trigonal GaBNP (space group P3m1), (11-20)-oriented surface, 4.8 Å thin film / HSE06 / mean nearest-neighbour distance: 1.684 angstrom / height difference between the highest and lowest nuclei in the film: 3.600 angstrom / closest atom–atom distance: 1.394 angstrom
Ba2IrO4 (space group I4/mmm), (100) surface, 6.0 Å film / r2SCAN / mean nearest-neighbour distance: 2.225 angstrom / height difference between the highest and lowest nuclei in the film: 4.195 angstrom / closest atom–atom distance: 1.972 angstrom
hexagonal MoScC2 (space group P63/mmc), (11-20)-oriented surface, 4.7 Å thin film / r2SCAN / mean nearest-neighbour distance: 1.876 angstrom / height difference between the highest and lowest nuclei in the film: 4.008 angstrom / closest atom–atom distance: 1.358 angstrom
hexagonal ScYCTe (space group P63mc), (11-20)-oriented surface, 9.2 Å thin film / r2SCAN / mean nearest-neighbour distance: 2.421 angstrom / height difference between the highest and lowest nuclei in the film: 8.900 angstrom / closest atom–atom distance: 2.144 angstrom
orthorhombic ZnCaBaAs2 (space group Cmc21), (110)-oriented surface, 4.2 Å thin film / PBEsol / mean nearest-neighbour distance: 2.652 angstrom / height difference between the highest and lowest nuclei in the film: 3.317 angstrom / closest atom–atom distance: 2.429 angstrom
tetragonal SnNbTa (space group I4mm), (100)-oriented surface, 3.5 Å thin film / r2SCAN / mean nearest-neighbour distance: 2.663 angstrom / height difference between the highest and lowest nuclei in the film: 1.758 angstrom / closest atom–atom distance: 2.590 angstrom
AsP (space group C2/m), sheet, 1 layer / rVV10 / mean nearest-neighbour distance: 2.335 angstrom / thickness between the outermost atoms: 1.461 angstrom / a: 3.486 angstrom / unit-cell parameter b: 6.014 angstrom
monoclinic SbSeCl (space group C2/m), two-dimensional (2D) nanosheet, number of layers: 2 / HSE06+D3 / mean nearest-neighbour distance: 2.660 angstrom / thickness between the outermost atoms: 9.699 angstrom / average interlayer distance d: 6.320 angstrom